Computed values

HSE06 hybrid DFT run on C on Si's site near the interface of nitrided SiO2 on the polar faces of 4H-SiC, C-face 4H-SiC(000-1) with nitrided SiO2, site bonded to 4 O in the amorphous SiO2, 5.6 Å from interface 2 (remark: one site in one model; shallow levels aren't counted) finished: stable charge across the gap of 4H-SiC = 0.00 e